Simulation summary

- intermetallic Ta4Nb4NiPd3 in I4mm: rMS-RPBEl calculated band-gap energy 0.00 eV